Q: What does r²SCAN+rVV10 and r²SCAN give for ordered Ba0.2Ca0.8Se (space group C2/m, monoclinic)?
A: The hole effective mass including the polaron correction is 1.1 m_0.